Computed values

formula	symmetry	functional	remark	result
Cu2Si	Cm	r²SCAN	-	3d-projected local density of states at the Fermi level per eV per copper atom 0.086; 3p-projected local density of states at the Fermi level per eV per silicon atom 0.31
HfZrTiNi2Pd2As4	Pm	r²SCAN	-	electronic density of states at the Fermi level N(E_F) 0.12 per eV per atom
MgAu2In	Pm	r²SCAN	-	R(450 nm) 73 %; R(550 nm) 74 %; R(633 nm) 72 %; R(650 nm) 72 %
Ba2PdCuAl6	R-3m	r²SCAN	-	absorption cross section per unit volume of a small sphere in water from 400 to 700 nm 14 μm²/μm³; absorption cross section per unit volume of a small sphere in water from 700 to 1350 nm 4.6 μm²/μm³
Sr2Au4GaSi3	P-4m2	r²SCAN	-	Drude plasma energy ħΩ_p 5.45 eV; RMS Fermi velocity 8.02 ×10⁵ m/s; figure of merit ρ_0λ 13.5 ×10⁻¹⁶ Ω m²; minimum plasma energy ħω_p 4.83 eV; maximum plasma frequency 5.73 eV; electrical resistivity times electron mean free path (ρ·λ) for transport along the best axis 12.1 ×10⁻¹⁶ Ω m²
PrTbH2I4	P-6m2	HSE06	4f levels left out	calculated smallest direct gap 3.75 eV; calculated band gap in the presence of spin-orbit coupling 3.39 eV; calculated SOC-corrected minimum direct gap 3.64 eV
Sc4NbCo5	P4/mmm	r²SCAN	-	EFG tensor eigenvalue V_zz for Nb 5.90 ×10²¹ V/m²; η_Q(Nb) 0.00; abs(C_Q) for Nb 45.7 MHz; frequency of the uppermost Nb NQR line 7.61 MHz
HfTe3	Cmcm	r2SCAN+rVV10	-	formation energy from the elements -0.7 eV per atom
La4GaSiN	Cmcm	r²SCAN	-	EFG tensor eigenvalue V_zz for N 3.69 ×10²¹ V/m²; η_Q(N) 0.03; abs(C_Q) for N 1.82 MHz; frequency of the uppermost N NQR line 1.38 MHz
C14H14Cl2CuN2O2	P-1	HSE06	-	calculated smallest direct gap 3.32 eV
La4FeZn	C2/c	r²SCAN	-	formation energy from the elements 0.0 eV per atom
SrMg22Zn6	Fm-3m	r²SCAN	-	average Bader volume of Sr 20.2 Å³; average Bader volume of Mg 14.4 Å³; average Bader volume of Zn 51.3 Å³
Ag7Au3Sn	P3m1	r²SCAN	-	mean Bader charge on silver atoms 0.04 e; mean Bader charge on gold atoms -0.26 e; mean Bader charge on tin atoms 0.50 e
RhZnAl2	I-4m2	r²SCAN	-	interband imaginary permittivity ε″ at 0.5 eV 23; interband imaginary permittivity ε″ at 0.75 eV 14; interband imaginary permittivity ε″ at 1 eV 8.5; interband imaginary permittivity ε″ at 1.25 eV 16; interband imaginary permittivity ε″ at 1.5 eV 17; interband imaginary permittivity ε″ at 2 eV 14
KTlCuBr6	P1	r2SCAN+rVV10 shifted to the HSE06 gap	-	calculated E_onset − E_g 0.14 eV; direct optical absorption onset E_onset at 10 μm⁻¹ 3.26 eV; linear absorption coefficient (direct transitions, 589 nm) 0.00 per μm; limiting efficiency of a 0.5-micrometre-thick solar cell based on the direct absorption spectrum 13.7 %
Li2AgSiF8	Cmmm	HSE06	-	calculated smallest direct gap 3.08 eV